Calculated properties

Within r2SCAN+rVV10 shifted to the HSE06 gap, Rb3DyHo2S6 (C2/m) is found to have a refractive index at long wavelengths of 2.15, an electronic permittivity of 4.62, a refractive index at 589 nm of 2.25, a birefringence at long wavelengths of 0.084, a birefringence at 589 nm of 0.106 and a Abbe number of 16.
aluminum monosulfide (AlS) (Pnnm) was studied in r2SCAN shifted to the HSE06 gap, where its refractive index at long wavelengths equals 2.30, its electronic permittivity equals 5.27, its refractive index at 589 nm equals 2.44, its birefringence at long wavelengths equals 0.032, its birefringence at 589 nm equals 0.027 and its onset of direct absorption at 1 per μm equals 2.74 eV.